DFT results

orthorhombic Mg2SiO4 in Fddd, (010) surface, 11.6 Å thick film; optB88-vdW (remark: doubtful: it includes the strain energy of another functional's geometry); γ_surf: 1.10 J m⁻²